With r2SCAN+rVV10, we obtain for Hg<sub>2</sub>GeSe [Pmn2<sub>1</sub>] a R(450 nm) of 50 %, a R(550 nm) of 54 %, a R(633 nm) of 49 % and a R(650 nm) of 49 %.
Calculations on Ca<sub>2</sub>PdGa<sub>12</sub> [P4/mmm] with r2SCAN yield a R(450 nm) of 63 %, a R(550 nm) of 62 %, a R(633 nm) of 60 % and a R(650 nm) of 59 %.